{"formula": "Rb2RhO4", "sg": "C2/m, no. 12", "xc": "r2SCAN", "nearest-neighbour bond length d(Rh–O) [Å]": 1.78, "nearest-neighbour bond length d(Rb–O) [Å]": 2.84}
{"formula": "Sc8Ge3SeS4", "sg": "R-3m", "xc": "r2SCAN", "nearest-neighbour bond length d(Sc–S) [Å]": 2.64, "nearest-neighbour bond length d(Sc–Ge) [Å]": 2.67, "nearest-neighbour bond length d(Sc–Se) [Å]": 2.73}
{"formula": "La2CoSi2", "sg": "C2/m", "xc": "r2SCAN", "nearest-neighbour bond length d(Co–Si) [Å]": 2.36, "nearest-neighbour bond length d(La–Co) [Å]": 2.97}
{"formula": "Sr2US4", "sg": "Pbam, no. 55", "xc": "r2SCAN+rVV10", "nearest-neighbour bond length d(U–S) [Å]": 2.65, "nearest-neighbour bond length d(Sr–S) [Å]": 2.97}
{"formula": "Ta2Cr4Si5", "sg": "Ibam, no. 72", "xc": "r2SCAN", "nearest-neighbour bond length d(Cr–Si) [Å]": 2.34, "Si–Si nearest-neighbor distance [Å]": 2.34, "Cr–Cr nearest-neighbor distance [Å]": 2.42, "nearest-neighbour bond length d(Ta–Si) [Å]": 2.57}
{"formula": "Y4O", "sg": "Pm-3m, no. 221", "xc": "r2SCAN", "nearest-neighbour bond length d(Y–O) [Å]": 2.50, "Y–Y nearest-neighbor distance [Å]": 3.54}
{"formula": "Na2Sc2MoO6", "sg": "C2/m, no. 12", "xc": "r2SCAN+U", "nearest-neighbour bond length d(Mo–O) [Å]": 2.04, "nearest-neighbour bond length d(Sc–O) [Å]": 2.09, "nearest-neighbour bond length d(Na–O) [Å]": 2.42}
{"formula": "MgNi2O4", "sg": "Pnma, no. 62", "xc": "r2SCAN+U", "nearest-neighbour bond length d(Ni–O) [Å]": 1.89, "nearest-neighbour bond length d(Mg–O) [Å]": 2.14}
{"formula": "CaRh2GaSi", "sg": "P4/nmm, no. 129", "xc": "r2SCAN", "nearest-neighbour bond length d(Rh–Si) [Å]": 2.36, "nearest-neighbour bond length d(Rh–Ga) [Å]": 2.52, "nearest-neighbour bond length d(Ca–Rh) [Å]": 3.12}
{"formula": "Ca2RhIr3Ga4", "sg": "P-4m2, no. 115", "xc": "r2SCAN", "nearest-neighbour bond length d(Ir–Ga) [Å]": 2.47, "nearest-neighbour bond length d(Rh–Ga) [Å]": 2.47, "nearest-neighbour bond length d(Ca–Rh) [Å]": 3.21}
{"formula": "Mg3RhAu2", "sg": "P4/mmm, no. 123", "xc": "r2SCAN", "nearest-neighbour bond length d(Mg–Rh) [Å]": 2.69, "nearest-neighbour bond length d(Mg–Au) [Å]": 2.82}
{"formula": "ScMgIr2", "sg": "Fm-3m, no. 225", "xc": "r2SCAN", "nearest-neighbour bond length d(Mg–Ir) [Å]": 2.73, "nearest-neighbour bond length d(Sc–Ir) [Å]": 2.73}
{"formula": "HfWB2", "sg": "Amm2, no. 38", "xc": "r2SCAN", "B–B nearest-neighbor distance [Å]": 1.86, "nearest-neighbour bond length d(W–B) [Å]": 2.35, "nearest-neighbour bond length d(Hf–B) [Å]": 2.43}
{"formula": "CsRb2PdCl5", "sg": "P4/mbm, no. 127", "xc": "r2SCAN+rVV10", "nearest-neighbour bond length d(Pd–Cl) [Å]": 2.31, "nearest-neighbour bond length d(Rb–Cl) [Å]": 3.21, "nearest-neighbour bond length d(Cs–Cl) [Å]": 3.71}
{"formula": "Sc6Ru5Zn", "sg": "Immm, no. 71", "xc": "r2SCAN", "nearest-neighbour bond length d(Sc–Ru) [Å]": 2.74, "nearest-neighbour bond length d(Sc–Zn) [Å]": 2.83}
{"formula": "Sr5As3F", "sg": "I4/mcm, no. 140", "xc": "r2SCAN+rVV10", "nearest-neighbour bond length d(Sr–F) [Å]": 2.43, "nearest-neighbour bond length d(Sr–As) [Å]": 3.02}
{"formula": "FrV2Br6", "sg": "C2/m, no. 12", "xc": "r2SCAN+U+rVV10", "nearest-neighbour bond length d(V–Br) [Å]": 2.58, "nearest-neighbour bond length d(Fr–Br) [Å]": 3.63}
{"formula": "Fe6Zn2CN", "sg": "C2/m, no. 12", "xc": "r2SCAN", "nearest-neighbour bond length d(Fe–N) [Å]": 1.91, "nearest-neighbour bond length d(Fe–C) [Å]": 1.92, "nearest-neighbour bond length d(Fe–Zn) [Å]": 2.63}
{"formula": "SbCl5", "sg": "P21/c", "xc": "r2SCAN+rVV10", "nearest-neighbour bond length d(Sb–Cl) [Å]": 2.32}
{"formula": "C20H40CuN6O8", "sg": "P-1", "xc": "r2SCAN+rVV10", "nearest-neighbour bond length d(N–Cu) [Å]": 2.01}
{"formula": "Y3MgAu2", "sg": "P4/mmm", "xc": "r2SCAN", "nearest-neighbour bond length d(Y–Au) [Å]": 3.04, "nearest-neighbour bond length d(Y–Mg) [Å]": 3.33}
{"formula": "Ti2VB2", "sg": "P4/mbm, no. 127", "xc": "r2SCAN", "B–B nearest-neighbor distance [Å]": 1.79, "nearest-neighbour bond length d(Ti–B) [Å]": 2.37, "nearest-neighbour bond length d(V–B) [Å]": 2.42}
{"formula": "Hf3TiC2As2", "sg": "P3m1, no. 156", "xc": "r2SCAN", "nearest-neighbour bond length d(Ti–C) [Å]": 2.27, "nearest-neighbour bond length d(Hf–C) [Å]": 2.31, "nearest-neighbour bond length d(Ti–As) [Å]": 2.60, "nearest-neighbour bond length d(Hf–As) [Å]": 2.71}
{"formula": "V3Co5", "sg": "Cmmm, no. 65", "xc": "r2SCAN", "nearest-neighbour bond length d(V–Co) [Å]": 2.36, "Co–Co nearest-neighbor distance [Å]": 2.43}
{"formula": "Cr4RuRh", "sg": "F-43m, no. 216", "xc": "r2SCAN", "Cr–Cr nearest-neighbor distance [Å]": 2.34, "nearest-neighbour bond length d(Cr–Rh) [Å]": 2.75, "nearest-neighbour bond length d(Cr–Ru) [Å]": 2.75}
{"formula": "LaCu3Au2", "sg": "P6/mmm, no. 191", "xc": "r2SCAN", "nearest-neighbour bond length d(Cu–Au) [Å]": 2.65, "nearest-neighbour bond length d(La–Au) [Å]": 3.10}
{"formula": "NaCu2NpCl8", "sg": "P-1, no. 2", "xc": "r2SCAN+rVV10", "nearest-neighbour bond length d(Cu–Cl) [Å]": 2.23, "nearest-neighbour bond length d(Np–Cl) [Å]": 2.56, "nearest-neighbour bond length d(Na–Cl) [Å]": 2.74}
{"formula": "RaLa2Fe2O7", "sg": "I4/mmm, no. 139", "xc": "r2SCAN+U", "nearest-neighbour bond length d(Fe–O) [Å]": 2.00, "nearest-neighbour bond length d(La–O) [Å]": 2.33, "nearest-neighbour bond length d(Ra–O) [Å]": 2.81}
{"formula": "monoclinic CoAs2", "xc": "r2SCAN", "nearest-neighbour bond length d(Co–As) [Å]": 2.30}
{"formula": "LaCu2Ga2", "sg": "I4/mmm, no. 139", "xc": "r2SCAN", "Cu–Cu nearest-neighbor distance [Å]": 2.50, "nearest-neighbour bond length d(Cu–Ga) [Å]": 2.50, "nearest-neighbour bond length d(La–Cu) [Å]": 3.22}
{"formula": "Dy3InN", "sg": "Pm-3m, no. 221", "xc": "r2SCAN", "nearest-neighbour bond length d(Dy–N) [Å]": 2.40, "nearest-neighbour bond length d(Dy–In) [Å]": 3.39}
{"formula": "Li4CdAl3", "sg": "P-4m2", "xc": "r2SCAN", "Al–Al nearest-neighbor distance [Å]": 2.75, "nearest-neighbour bond length d(Li–Al) [Å]": 2.75, "nearest-neighbour bond length d(Li–Cd) [Å]": 2.77, "Li–Li nearest-neighbor distance [Å]": 2.77}